First-principles data

According to r2SCAN with HSE06 band edges, H_i in MgSeO4 in Pnma, orthorhombic (in equilibrium with the host's decomposition products) has an E_f(q = +1, EF = E_VBM) of -1.67 eV, an E_f(q = 0, EF = E_VBM) of 1.61 eV and an E_f(q = -1, EF = E_VBM) of 5.00 eV.